Calculated properties

Compound & Symmetry & Case & Functional & Remark & Result \\
\hline
fluorinated monoclinic ZrO2(-111) surface at a F coverage of 18.0 nm⁻² & - & reaction Zr* + PEt3(g) → Zr(PEt3)* at a top Zr atom (originally bonded to 6 F; already out on the surface, 6.4 Å from its lattice site), reconstructed surface, 1.33 nm² cell & rev-vdW-DF2//r²SCAN+rVV10 & not checked against measurements; a state may be metastable; the surface has many rebuilt forms, and lower ones may exist; the surface is metastable, as it has a lower form & reaction energy for uptake of the ligand -1.63 eV \\
gas-phase ion-pair formation e⁻ + SeH(OSiMe3) → Se(OSiMe3)⁺ + H⁻ + e⁻ & - & - & CCSD(T)//ωB97X-D3(BJ) & not checked against measurements & thermochemical threshold at 0 K 10.36 eV \\
zinc- and zirconium-codoped wurtzite AlN, with 16.7% and 16.7% of cation sites occupied, respectively & - & ε = +2% (biaxial), (0001) film, Al32Zn8Zr8N48 SQS supercell, collective wurtzite-to-wurtzite inversion via the layered-hexagonal geometry & DFT (PBEsol) & not checked against measurements & switching barrier Eb 168.1 meV per formula unit; energy of the switched state relative to the initial state, with the dopant sites unchanged -7.1 meV per formula unit; spontaneous polarization Ps (half the switched charge along c) 105.6 μC cm⁻² \\
adsorbate-free β-Si3N4(0001) & - & surface N atom (bonded to H and 2 Si; 0.3 Å below the adsorbate-free surface's top heavy atom) beside reacted SiMe2(NMe2)2 (split into C6H17N2Si (on N and Si) and H (on N)), coverage 0.67 × 10¹⁴ cm⁻² & PBEsol ΔSCF on r²SCAN+rVV10 geometries & its lab check passed, but had no case like this; the surface is metastable, as it has a lower form; other products may be lower & N 1s binding energy (referenced to the vacuum level of the adsorbate-free surface, calibrated to one measured line) 403.70 eV; N 1s relative binding energy (substrate line set to zero) 0.89 eV \\
AuAl2 & Fm-3m, #225 & isolated [100] nanowire with a diameter of 0.48 nm, made, 6 atoms/cell, cell formula Al4Au2 & r2SCAN meta-GGA & not checked against measurements & excess energy with respect to bulk at 0 K 1.379 eV/atom; excess energy per unit nominal surface area at 0 K 1.47 J m-2 \\
amorphous SiO2 with 4.1 OH per nm² & - & band of the antisymmetric deformation of CH3 bonded to O (6 modes per cell) at the reacting site after the step O-H* + Si(nPr)(OMe)3 → O-Si(OMe)3* + C3H8, 1.5 nm² cell & DFT (PBEsol) & not checked against measurements; one small patch, and a learned potential made the glass; the product may have lower forms; rough, from few k-points & sum of the two in-plane components of the infrared intensity per cell 41 km/mol \\
4H-SiC & P6_3mc, #186 & N-for-C substitution adjacent to a vacant C site (NC–VC), h and k C sites, moment 0 μB for q = +1 and 1 μB for q = 0, metastable structure for q = 0 & r2SCAN meta-GGA & this method missed its lab check & E(0/+1) - E_VBM 1.74 eV; E_CBM - E(0/+1) 0.87 eV \\
interstitial H defect in the near-interface region of an amorphous HfO2/monolayer WS2 stack & - & 0.4 Å into monolayer WS2 from interface 1, bonded to 1 O in charge state +1 and to 1 Hf in charge state -1 & HISS & one site in one model; its depth differs with its charge; the same calculation in HSE06 missed its lab check & effective correlation energy U for defect charge q = 0 -3.46 eV \\
regular Si-Si bond near the interface of SiO2 on relaxed Si0.25Ge0.75(001) & - & 0.7 Å into the Si0.25Ge0.75 from interface 2, total charge 0, reaction: Si-Si + NH3 → Si-NH2 + H-Si & r²SCAN + harmonic transition-state theory & one path at one site in one model; an end point may not be fully relaxed; only H's modes are counted; no tunnelling; not checked against measurements & deuterium kinetic isotope effect (kH/kD) for the backward reaction at 125 °C 1.8; deuterium kinetic isotope effect (kH/kD) for the backward reaction at 400 °C 1.6 \\
Si0.5Ge0.5(100)-(2×1), with one Cl on each dimer atom & - & Cl atom (bonded to Si of the surface; Cl-surface Si 2.11 Å) of reacted Cl2 (split into 2 × Cl (on Si)), coverage 0.82 per nm² & PBEsol ΔSCF on r²SCAN+rVV10 geometries & one random arrangement of the alloy; other products may be lower & Cl 2p3/2 binding energy (referenced to the vacuum level of the adsorbate-free surface, calibrated to one measured line) 204.63 eV \\
gaseous CF3CH2CF3 & - & name: 1,1,1,3,3,3-hexafluoropropane & G0W0@ωB97X-D3(BJ)//ωB97X-D3(BJ) & not checked against measurements & binding energy of the occupied level numbered 11 from the HOMO, degenerate sets counted once 20.2 eV; binding energy of the occupied level numbered 12 from the HOMO, degenerate sets counted once 20.9 eV; binding energy of the occupied level numbered 13 from the HOMO, degenerate sets counted once 20.9 eV; binding energy of the occupied level numbered 14 from the HOMO, degenerate sets counted once 23.0 eV; binding energy of the occupied level numbered 15 from the HOMO, degenerate sets counted once 24.2 eV; binding energy of the occupied level numbered 16 from the HOMO, degenerate sets counted once 27.2 eV \\
O2 coadsorbed with EtCp on Rh(211) (EtCp preadsorbed at 1.7 nm⁻²) & - & 1.78 nm² of surface per periodic cell & rev-vdW-DF2 & it may split as it lands & Bader charge on the adsorbate (net) -0.72 e; Δφ on adsorption 0.18 eV; highest-frequency harmonic mode of the adsorbate 738 1/cm \\
wurtzite Al0.67Sc0.33N with P on 4.17% of the anion sites & - & stress-free, one quasi-random Al32Sc16P2N46 cell, uniform polarization reversal through the layered hexagonal structure & DFT-LDA & not checked against measurements & switching barrier Eb 110.7 meV per formula unit; energy of the switched state relative to the initial state, with the dopant sites unchanged 3.0 meV per formula unit; spontaneous polarization Ps (half the switched charge along c) 108.9 μC cm⁻² \\
hexagonal La2O3 & P-3m1, #164 & C-for-La substitution (CLa), total magnetization (μB): 2 for q = -3, 1 for q = -4 & r2SCAN meta-GGA & the same atoms are lower as another defect; the host also self-traps holes; such barriers missed their lab check, and real ones can be far lower & hole capture barrier Eb (classical, CCD, initial charge state q = -4) 1.85 eV; Marcus hole-capture barrier, q = -4 1.81 eV \\
Re & P6_3/mmc, #194 & freestanding 1.91-nm-thick (10-10)-oriented thin film, 16 atomic layers, both surfaces Re-terminated and cleaved 0.80 Å above the next layer, T = 300 K, transport along [1-210] & r2SCAN meta-GGA & not checked against measurements & G_ball/W 25.1 G₀/nm; ballistic electrical conductance divided by cross-section area 1.02 ×10¹⁵ S/m²; ratio of ballistic conductance per cross-sectional area to that of the bulk 0.914; σ/σ_bulk (same constant τ) 0.730 \\
a Ge vacancy with added 2 H near the interface of pseudomorphic Si0.5Ge0.5 on Si(001) & - & 3.5 Å into the Si0.5Ge0.5 from interface 1 & r2SCAN meta-GGA & one site in one model; this method missed its lab check & Si-H bond length, charge state 0 1.474 Å; harmonic Si-H stretch wavenumber, charge state 0 2254 1/cm; anharmonic Si-H stretch vibration wavenumber, q = 0 2175 1/cm; harmonic ν(Si-D) at q = 0 1621 1/cm; anharmonic stretch wavenumber of the Si-D bond, charge 0 1581 1/cm \\
gas-phase DEA channel ZrF4(AsH3) + e⁻ → ZrF3(AsH3)⁻ (as loosely bound fragments) + F & - & - & ωB97M-V//ωB97X-D3(BJ) & not checked against measurements & thermochemical threshold at 0 K 5.85 eV \\
Ge & - & substitutional Ga adjacent to substitutional S (GaGe–SGe), at the measured lattice, charge 0, spin 1/2, about C3v symmetry, nucleus: Ge with 4 Ge at 2.45 to 2.46 Å, 2.45 Å from the atom with the most spin, mean of 6 alike & HSE06 hybrid DFT & the cell is far too small for this state; sensitive to the k-mesh; the isotropic part lacks core polarization & isotropic hyperfine coupling A_iso of the ⁷³Ge nucleus -7.12 MHz; anisotropic ⁷³Ge hyperfine coupling constant b (A∥ = a + 2b) -0.45 MHz \\
bare WC(0001), ending in W & - & ordered monolayer of the amine C12H27N (R-NH2 → RNH2*, R = dodecyl), surface density 3.9 molecules per nm², 2 in each cell & rev-vdW-DF2 & not checked against measurements & grafting energy per molecule from the vapour onto the ungrafted surface (favourable when negative) -2.08 eV; energy change per unit area on reaction of the gas with the uncoated surface (negative if energy is released) -8.1 eV/nm²; φ (uncoated substrate) 5.16 eV \\
single Sn atom adsorbed at an A-type, square-microfaceted step of Ir(111) & - & - & transition-state theory on RPBE with r²SCAN+rVV10's prefactor & the same calculation in r2SCAN+rVV10 missed its lab check on barriers & on-terrace surface-diffusion hopping rate per path at 25 °C 1e+10 s⁻¹; on-terrace surface-diffusion hopping rate per path at 100 °C 2.8e+10 s⁻¹ \\
amorphous In-Ga oxide (In:Ga = 3:1) & - & O atom (bonded to 3 In at 2.09 to 2.14 Å), defect-free, quenched sample 6 & HSE06 on r²SCAN geometries & such values missed their lab check; a learned potential made the glass & ¹⁷O quadrupolar coupling constant C_Q 5.55 MHz \\
fcc Au symmetric tilt Σ5 (310)/[001] GB with O solute & - & solute concentration at the boundary of 1 atom/0.54 nm² & RPBE & the same calculation in r2SCAN missed its lab check; may depend strongly on the coverage & solute binding energy at the most stable site relative to an interstitial site in bulk Au, negative if bound -0.57 eV \\
O-vacancy defect near the Hf0.5Zr0.5O2(100) (orthorhombic)/Al2O3 (amorphous) interface & - & 0.1 Å into the orthorhombic Hf0.5Zr0.5O2 from interface 2, total charge +1, reaction: H in the O vacancy → the vacancy + H on a nearby anion & HSE06 + transition-state theory with a kT/h prefactor & one path at one site in one model; the reactants have a lower arrangement; not checked against measurements & log10 of the forward rate constant (s⁻¹) from the ZPE-corrected barrier at 125 °C -25.2; log10 of the forward rate constant (s⁻¹) from the ZPE-corrected barrier at 400 °C -9.4 \\
glassy MgSiO3 & - & one triplet O2 molecule, at one cell's bottleneck, in a ring of 4 Mg, 2 Si and 6 O atoms, centred 1.98 Å from the nearest atom of the undisturbed glass, closest contact O to Mg 2.11 Å & r²SCAN+rVV10 & a learned potential made the glass; bonds of the glass change; the search can miss sites where the gas takes an electron or reacts; counted from a lower form of the glass; the gas is partly an ion, which semilocal DFT favours & hop length d over the migration barrier 2.7 Å; maximum net displacement of a glass atom in the jump over the barrier 1.1 Å; Em of that single hop from its higher-energy site (coarser settings) 0.11 eV; diffusion barrier of that individual hop from its more stable site, with coarser settings 1.12 eV \\